Calculated properties

CsFeSb [P4/nmm], at 8 GPa by mBEEF => theoretical electronic band gap 0.00 eV
Sn3NbN [Pm-3m] by WC => mean atomic volume 19.0 A^3/atom
rock-salt barium monoxide, +1.5% shear strain between [001] and [110] by HSE06 => theoretical electronic band gap 3.32 eV [experiment: unstrained BaO (rocksalt, Fm-3m): band gap 4.0 eV]
C15 NbCo2 [Fd-3m] by r2SCAN => DOS near EF (about ±0.2 eV) 1.470 states/eV per atom
BaSc2Te4O12 [P-1], -1.2% uniaxial strain along [100] by LDA => theoretical smallest direct gap 3.555 eV
CoPd2PtTe6 [R-3], at 1 GPa by r2SCAN => lattice parameter a 6.926 Å, c lattice constant 16.56 Å, theoretical density 8.923 g/cm³, average nearest-neighbour interatomic distance 2.610 Å, shortest Co–X distance (X in the first shell) 2.563 Å, largest Co–ligand distance in the first coordination shell 2.563 Å
VCo2 [Immm] by PBEsol => softest optical mode frequency at q = 0 (negative if unstable) 161.8 1/cm
CoRh3Sb4P4 [P1] by PBEsol => ΔHf -0.57 eV/atom
CsBrF6 [R-3m] by DD-PBE0 => theoretical electronic band gap 7.68 eV
ordered TiRhMg0.5Zn0.5 [C2/m] by MACE-MPA-0 (machine-learned potential) => bulk modulus B0 135 GPa
NbW6Al [P4/mmm], +2.4% biaxial strain in the (001) plane, other dimensions held by r2SCAN => DOS near EF (about ±0.2 eV) 0.744 states/eV per atom, elastic strain energy 32.07 meV atom⁻¹, direction-averaged in-plane stress σip (positive for tension) 12.78 GPa
Si7Ge2Sn5 [R3m] by PET-OMat-S (machine-learned potential) (remark: without LO-TO splitting) => highest Γ-point phonon frequency 447 1/cm